- the gas-phase dissociative electron attachment e⁻ + IrMe(CO)3 → Ir(CO)3 + CH3⁻: ωB97M-V//ωB97X-D3(BJ) (remark: not checked against measurements) thermochemical reaction threshold ΔE(0 K) 2.81 eV
- ion-pair production in the gas phase (e + SnH2(CF3) → SnH(CF3)⁺ + H⁻ + e): PBE0-D3(BJ)//ωB97X-D3(BJ) (remark: not checked against measurements) thermochemical reaction threshold ΔE(0 K) 10.14 eV
- gas-phase dissociative electron attachment e⁻ + Zr(NMe2)(OH)3 → Zr(NMe2)(OH)2 + OH⁻: PBE0-D3(BJ)//ωB97X-D3(BJ) (remark: not checked against measurements) thermochemical reaction threshold ΔE(0 K) 3.60 eV
- gas-phase dissociative electron attachment e⁻ + PH2(NEtMe) → PH(NEtMe)⁻ + H: B2GP-PLYP-D3(BJ)//ωB97X-D3(BJ) (remark: not checked against measurements) thermochemical reaction threshold ΔE(0 K) 2.38 eV